DFT results

vdW-DF-C09 predicts that BaSrZnMoO6 [F-43m] has a volume of 13 Å³ per atom.